{"compound": "HFeO₂", "space_group": "P1, no. 1", "system": "Zn atom occupying a Fe lattice site (site 2 of 2), site fraction 1/16", "method": "r2SCAN+rVV10", "largest on-site spin moment [Bohr magnetons]": 3.950}
{"compound": "KFeAgF6", "space_group": "C2", "method": "TASK", "largest on-site spin moment [Bohr magnetons]": 4.344}
{"compound": "GdSeO₃Cl", "space_group": "Pnma, no. 62", "system": "(010)-oriented surface, 10.5 Å thick", "method": "DFT-HSE06", "largest on-site spin moment [Bohr magnetons]": 6.923}
{"compound": "PbFCl-type terbium oxide chloride", "method": "SOGGA11", "largest on-site spin moment [Bohr magnetons]": 5.794}
{"compound": "Fr₄IrO₄", "space_group": "C2/m, no. 12", "method": "r2SCAN+D3(BJ)", "remark": "not the ground state", "largest on-site spin moment [Bohr magnetons]": 1.356}
{"compound": "LiCaUF₈", "space_group": "I-4, no. 82", "method": "DFT-r2SCAN", "largest on-site spin moment [Bohr magnetons]": 1.009}
{"compound": "TbSeO₃Cl", "space_group": "Pnma, no. 62", "system": "(010)-oriented surface, 3.5 Å thick", "method": "HISS", "largest on-site spin moment [Bohr magnetons]": 5.868}
{"compound": "MgS (magnesium monosulfide)", "space_group": "Pmmn, no. 59", "system": "Bi atom occupying a Mg lattice site (site 2 of 2), site fraction 1/24", "method": "PBEsol+SOC", "remark": "doubtful: the result may have an error that comes from the set-up or the analysis", "largest on-site spin moment [Bohr magnetons]": 0.279}
{"compound": "Rb₂Co₂NiS₄", "space_group": "Fmmm, no. 69", "method": "DFT (LDA)", "largest on-site spin moment [Bohr magnetons]": 0.885}
{"compound": "MoTlOI₄", "space_group": "C2, no. 5", "system": "isolated sheet, 3-layer stack", "method": "r2SCAN+rVV10", "remark": "not the ground state", "largest on-site spin moment [Bohr magnetons]": 0.477}
{"compound": "MnBi₂GeS₆", "space_group": "R3, no. 146", "method": "r2SCAN+rVV10", "remark": "not the ground state; doubtful: the moment doesn't fit the electron count, so bands are partly filled on this k-mesh", "largest on-site spin moment [Bohr magnetons]": 3.451}
{"compound": "Na₂HSI", "space_group": "P2₁/m, no. 11", "system": "P atom occupying a S lattice site, site fraction 1/8", "method": "r2SCAN+D3(BJ)-ATM", "remark": "doubtful: differences from other cells or methods may come from unequal k-meshes, smearings or other settings", "largest on-site spin moment [Bohr magnetons]": 0.112}
{"compound": "CrRh₃", "space_group": "Pm-3m, no. 221", "system": "(111)-oriented surface, 4.3 Å thick", "method": "PBEsol+SOC", "largest on-site spin moment [Bohr magnetons]": 2.548, "maximum absolute site-resolved orbital moment m_orb [Bohr magnetons]": 0.038}
{"compound": "RbKMnF₆", "space_group": "F-43m, no. 216", "system": "(110)-oriented surface, 11.8 Å thick", "method": "DFT-HSE06", "largest on-site spin moment [Bohr magnetons]": 2.658}
{"compound": "Ta₂VO₆", "space_group": "P4₂/mnm, no. 136", "method": "r2SCAN+rVV10", "remark": "not the ground state", "largest on-site spin moment [Bohr magnetons]": 2.194}
{"compound": "ZnB2C8N8", "system": "neutral C vacancy (site 2 of 2) in a sheet, 19-atom cell", "method": "DFT-PBEsol", "remark": "doubtful: two programs disagree under PBEsol", "largest on-site spin moment [Bohr magnetons]": 0.656}